Calculated properties

formula, space group, system, method, Tm spin magnetic moment m_s [Bohr magnetons]
rock-salt TmTe, Fm-3m, 4f electrons in the valence, PBEsol+U, 1.01